First-principles data

amorphous InGaZnO4 with a low mass density of 5.24 g cm⁻³, In atom (neighbours O at 2.02, 2.08, 2.12 and 2.15 Å; nearest metal Zn at 3.28 Å; 6.05 Å from the defect) at an O vacancy (charge +1; the missing O was bonded to 1 In, 1 Ga and 1 Zn; nearest metals In at 1.8 Å, Zn at 2.1 Å, Ga at 2.8 Å, In at 3.0 Å and Ga at 3.3 Å) | LAK on r²SCAN geometries (remark: not checked against measurements; a learned potential made the glass; the isotropic part lacks core polarization; this form is never the stable one in HSE06) | ¹¹⁵In Fermi contact hyperfine coupling 33.6 MHz | ¹¹⁵In A-tensor principal value (smallest by absolute value) 33.3 MHz | ¹¹⁵In hyperfine coupling tensor principal component (intermediate in magnitude) 33.4 MHz | principal value of A(¹¹⁵In) with the largest magnitude 34.1 MHz